First-principles data

Within DFT (r2SCAN), hexagonal Nb2Cr3Ir (P6_3/mmc) is found to have an absolute value of the nuclear quadrupole coupling constant of chromium of 6.19 MHz and a highest ν_NQR(Cr) of 3.19 MHz. hexagonal antiperovskite LiBa3N was studied in r2SCAN+rVV10, where its absolute value of the nuclear quadrupole coupling constant of barium equals 76.4 MHz, its highest ν_NQR(Ba) equals 39.9 MHz, its nitrogen electric field gradient (Vzz) equals -1.15 ×10²¹ V/m², its quadrupole asymmetry parameter for nitrogen equals 0.00, its absolute value of the nuclear quadrupole coupling constant of nitrogen equals 0.566 MHz and its highest ν_NQR(N) equals 0.425 MHz. Within DFT (r2SCAN), CaPdPb (Pnma) is found to have an absolute value of the nuclear quadrupole coupling constant of palladium of 109 MHz, a highest ν_NQR(Pd) of 32.1 MHz, a lead electric field gradient (Vzz) of 32.6 ×10²¹ V/m² and a quadrupole asymmetry parameter for lead of 0.30. Ti2VZnN (P4/mmm) was studied in DFT (r2SCAN), where its absolute value of the nuclear quadrupole coupling constant of vanadium equals 12.9 MHz, its highest ν_NQR(V) equals 2.76 MHz, its zinc electric field gradient (Vzz) equals -0.04 ×10²¹ V/m², its quadrupole asymmetry parameter for zinc equals 0.00, its absolute value of the nuclear quadrupole coupling constant of zinc equals 0.130 MHz and its highest ν_NQR(Zn) equals 0.039 MHz. tetragonal Ag2ZnAlSe4 (I-4) was studied in r2SCAN+rVV10, where its absolute value of the nuclear quadrupole coupling constant of aluminum equals 0.422 MHz, its highest ν_NQR(Al) equals 0.127 MHz, its selenium electric field gradient (Vzz) equals 4.92 ×10²¹ V/m² and its quadrupole asymmetry parameter for selenium equals 0.64. Within r2SCAN+U+rVV10, RbNiRhBr6 (P312) is found to have an absolute value of the nuclear quadrupole coupling constant of bromine of 245 MHz and a highest ν_NQR(Br) of 139 MHz. Within DFT (r2SCAN), orthorhombic Ti2PdAl (Cmmm) is found to have an absolute value of the nuclear quadrupole coupling constant of palladium of 60.4 MHz, a highest ν_NQR(Pd) of 17.1 MHz, an aluminum electric field gradient (Vzz) of -2.40 ×10²¹ V/m², a quadrupole asymmetry parameter for aluminum of 0.17, an absolute value of the nuclear quadrupole coupling constant of aluminum of 8.52 MHz and a highest ν_NQR(Al) of 2.54 MHz. monoclinic Rb2NaAsO4 (P2_1/m) was studied in DFT (r2SCAN), where its absolute value of the nuclear quadrupole coupling constant of arsenic equals 9.97 MHz and its highest ν_NQR(As) equals 5.29 MHz. Within DFT (r2SCAN), hexagonal ScTaB4 (P6/mmm) is found to have an absolute value of the nuclear quadrupole coupling constant of tantalum of 444 MHz, a highest ν_NQR(Ta) of 95.2 MHz, a boron electric field gradient (Vzz) of 0.18 ×10²¹ V/m², a quadrupole asymmetry parameter for boron of 0.00, an absolute value of the nuclear quadrupole coupling constant of boron of 0.179 MHz and a highest ν_NQR(B) of 0.090 MHz. rhombohedral Li3BaMnN3 (R-3) was studied in DFT (r2SCAN), where its absolute value of the nuclear quadrupole coupling constant of barium equals 75.6 MHz, its highest ν_NQR(Ba) equals 37.8 MHz, its manganese electric field gradient (Vzz) equals 1.63 ×10²¹ V/m², its quadrupole asymmetry parameter for manganese equals 0.00, its absolute value of the nuclear quadrupole coupling constant of manganese equals 13.0 MHz and its highest ν_NQR(Mn) equals 3.91 MHz. orthorhombic CsTmZnTe3 (Cmcm) was studied in r2SCAN+rVV10, where its absolute value of the nuclear quadrupole coupling constant of zinc equals 7.68 MHz and its highest ν_NQR(Zn) equals 2.18 MHz. Within r2SCAN+rVV10, monoclinic RbK3Th2Te6 (C2/m) is found to have an absolute value of the nuclear quadrupole coupling constant of thorium of 828 MHz and a highest ν_NQR(Th) of 228 MHz. Within DFT (r2SCAN), monoclinic Mn2TiTe4 (C2/m) is found to have an absolute value of the nuclear quadrupole coupling constant of titanium of 13.6 MHz and a highest ν_NQR(Ti) of 2.89 MHz. Within r2SCAN+U, BiMnWO6 (Cc) is found to have an absolute value of the nuclear quadrupole coupling constant of manganese of 27.3 MHz, a highest ν_NQR(Mn) of 7.65 MHz, a tungsten electric field gradient (Vzz) of 12.9 ×10²¹ V/m² and a quadrupole asymmetry parameter for tungsten of 0.89. Within r2SCAN+rVV10, hexagonal KBaBi (P6_3/mmc) is found to have an absolute value of the nuclear quadrupole coupling constant of barium of 22.3 MHz, a highest ν_NQR(Ba) of 11.2 MHz, a bismuth electric field gradient (Vzz) of -4.64 ×10²¹ V/m², a quadrupole asymmetry parameter for bismuth of 0.00, an absolute value of the nuclear quadrupole coupling constant of bismuth of 47.3 MHz and a highest ν_NQR(Bi) of 7.89 MHz. Within DFT (r2SCAN), monoclinic Ba2CaRe2N6 (C2/m) is found to have an absolute value of the nuclear quadrupole coupling constant of calcium of 2.46 MHz, a highest ν_NQR(Ca) of 0.521 MHz, a rhenium electric field gradient (Vzz) of 41.3 ×10²¹ V/m², a quadrupole asymmetry parameter for rhenium of 0.34, an absolute value of the nuclear quadrupole coupling constant of rhenium of 1935 MHz and a highest ν_NQR(Re) of 568 MHz. monoclinic K2SrPbBr6 (P2_1/c) was studied in r2SCAN+rVV10, where its absolute value of the nuclear quadrupole coupling constant of strontium equals 5.61 MHz, its highest ν_NQR(Sr) equals 0.893 MHz, its lead electric field gradient (Vzz) equals 3.01 ×10²¹ V/m² and its quadrupole asymmetry parameter for lead equals 0.84. Ti4CrGe3 (I4/mcm) was studied in DFT (r2SCAN), where its absolute value of the nuclear quadrupole coupling constant of chromium equals 3.97 MHz and its highest ν_NQR(Cr) equals 2.02 MHz. Within r2SCAN+rVV10, SbAsP2 (R3m) is found to have an absolute value of the nuclear quadrupole coupling constant of arsenic of 89.2 MHz and a highest ν_NQR(As) of 44.6 MHz. Within DFT (r2SCAN), orthorhombic LiLaCe2N4 (Cmcm) is found to have an absolute value of the nuclear quadrupole coupling constant of lanthanum of 44.7 MHz, a highest ν_NQR(La) of 9.50 MHz, a cerium electric field gradient (Vzz) of 11.8 ×10²¹ V/m² and a quadrupole asymmetry parameter for cerium of 0.36. hexagonal ordered ZrSb0.5As0.5 (P6_3/mmc) was studied in DFT (r2SCAN), where its absolute value of the nuclear quadrupole coupling constant of antimony equals 50.5 MHz, its highest ν_NQR(Sb) equals 15.1 MHz, its arsenic electric field gradient (Vzz) equals 1.70 ×10²¹ V/m², its quadrupole asymmetry parameter for arsenic equals 0.00, its absolute value of the nuclear quadrupole coupling constant of arsenic equals 12.8 MHz and its highest ν_NQR(As) equals 6.39 MHz. cubic Mn3IrGe (P2_13) was studied in DFT (r2SCAN), where its absolute value of the nuclear quadrupole coupling constant of germanium equals 17.7 MHz and its highest ν_NQR(Ge) equals 2.92 MHz. trigonal MgZrTeO6 (P-31c) was studied in DFT (r2SCAN), where its absolute value of the nuclear quadrupole coupling constant of zirconium equals 45.2 MHz, its highest ν_NQR(Zr) equals 13.6 MHz, its tellurium electric field gradient (Vzz) equals 2.16 ×10²¹ V/m², its quadrupole asymmetry parameter for tellurium equals 0.00, its oxygen electric field gradient (Vzz) equals 10.5 ×10²¹ V/m² and its quadrupole asymmetry parameter for oxygen equals 0.37. Within DFT (r2SCAN), tetragonal Sc2CuAu2ZnAl2 (P-4m2) is found to have an absolute value of the nuclear quadrupole coupling constant of copper of 1.04 MHz, a highest ν_NQR(Cu) of 0.522 MHz, a zinc electric field gradient (Vzz) of 0.17 ×10²¹ V/m², a quadrupole asymmetry parameter for zinc of 0.00, an absolute value of the nuclear quadrupole coupling constant of zinc of 0.490 MHz and a highest ν_NQR(Zn) of 0.147 MHz. orthorhombic Li2ZnN2H2 (Pbcn) was studied in DFT (r2SCAN), where its absolute value of the nuclear quadrupole coupling constant of nitrogen equals 2.44 MHz, its highest ν_NQR(N) equals 2.44 MHz, its hydrogen electric field gradient (Vzz) equals 3.70 ×10²¹ V/m², its quadrupole asymmetry parameter for hydrogen equals 0.05, its absolute value of the nuclear quadrupole coupling constant of hydrogen equals 0.256 MHz and its highest ν_NQR(H) equals 0.195 MHz. rhombohedral La2NiAl (R3m) was studied in DFT (r2SCAN), where its absolute value of the nuclear quadrupole coupling constant of aluminum equals 9.39 MHz and its highest ν_NQR(Al) equals 2.82 MHz. monoclinic BaLa3Cr3TiO12 (P2/c) was studied in r2SCAN+U, where its absolute value of the nuclear quadrupole coupling constant of titanium equals 19.4 MHz and its highest ν_NQR(Ti) equals 4.10 MHz. orthorhombic CuNiF5 (Immm) was studied in r2SCAN+U, where its absolute value of the nuclear quadrupole coupling constant of nickel equals 36.1 MHz and its highest ν_NQR(Ni) equals 18.1 MHz. Within DFT (r2SCAN), La8Ru2Zn (C2/m) is found to have an absolute value of the nuclear quadrupole coupling constant of zinc of 32.2 MHz and a highest ν_NQR(Zn) of 9.10 MHz. monoclinic HfNbTe4 (C2/m) was studied in r2SCAN+rVV10, where its absolute value of the nuclear quadrupole coupling constant of niobium equals 50.9 MHz and its highest ν_NQR(Nb) equals 8.29 MHz. Within r2SCAN+rVV10, monoclinic C7H8ClNO (P2_1/c) is found to have an absolute value of the nuclear quadrupole coupling constant of nitrogen of 0.905 MHz, a highest ν_NQR(N) of 0.871 MHz, a chlorine electric field gradient (Vzz) of 2.91 ×10²¹ V/m², a quadrupole asymmetry parameter for chlorine of 0.07, an absolute value of the nuclear quadrupole coupling constant of chlorine of 5.74 MHz and a highest ν_NQR(Cl) of 2.87 MHz. Within DFT (r2SCAN), tetragonal Mg2Ir2Ge (P4/mbm) is found to have an absolute value of the nuclear quadrupole coupling constant of germanium of 87.6 MHz and a highest ν_NQR(Ge) of 14.6 MHz.